Simulation summary

[DFT (PBE)] V2MnFe [P4/mmm]: density of states N(E) averaged over approximately E_F ± 0.2 eV = 0.896 states/eV per atom, ⟨v_F⟩ = 2.610 10⁵ m/s, spin polarization P close to the Fermi level = 47.54 %, largest single-site spin moment (m_max) = 0.753 μ_B
[DFT (PBEsol)] Ge1 N1 V3 [Cmcm]: density of states N(E) averaged over approximately E_F ± 0.2 eV = 0.763 states/eV per atom
[r2SCAN meta-GGA] Al2 Ga1 [Immm], (0 0 1) slab, t_film = 8.7 Å: density of states N(E) averaged over approximately E_F ± 0.2 eV = 0.434 states/eV per atom
[DFT (PBEsol)] Ir1 Mn1 [P4/mmm]: density of states N(E) averaged over approximately E_F ± 0.2 eV = 0.960 states/eV per atom, ⟨v_F⟩ = 4.957 10⁵ m/s, spin polarization P close to the Fermi level = 12.79 %